formula  functional  Cu-C distance (new bond in the first product) [Å]  Cu-C Mayer bond order (new bond in the first product)  Hirshfeld charge on the Cu in the first product [e]  Ga-Cl distance (new bond in the second product) [Å]  Ga-Cl Mayer bond order (new bond in the second product)  Hirshfeld charge on the Ga in the second product [e]
the gas-phase ligand exchange CuCl + Ga(CH3)3 → Cu(CH3) + Ga(CH3)2Cl  ωB97X-D3(BJ)  1.91  1.11  0.27  2.17  1.04  0.53